Computed values

DFT (r2SCAN) run on Sm₆CrO₁₂(0001) [R3̄], NM calculation finished: specific surface energy = 0.76 J m⁻²
DFT (r2SCAN) run on Lu2Sc2C3 [I213], (301) surface (remark: may be polar) finished: specific surface energy = 1.79 J m⁻²
r2SCAN+rVV10 run on trifluorosulfonium tetrafluoroborate(310) [I4̄] (remark: perhaps lowered by a distortion) finished: specific surface energy = 0.06 J m⁻²
DFT (r2SCAN) run on GeSiB₆(010) [Imma] finished: specific surface energy = 1.99 J m⁻²
DFT (r2SCAN) run on metaboric acid(001) [P2₁] finished: specific surface energy = 0.32 J m⁻²
DFT (PBEsol) run on Sc3TiN3 [Cm], (101) surface finished: specific surface energy = 1.59 J m⁻²
DFT (r2SCAN) run on Sr₂Fe₂O₅(100) [Pbam] finished: specific surface energy = 1.12 J m⁻²
r2SCAN+rVV10 run on BaInSbF(100) [P4/nmm] finished: specific surface energy = 0.32 J m⁻²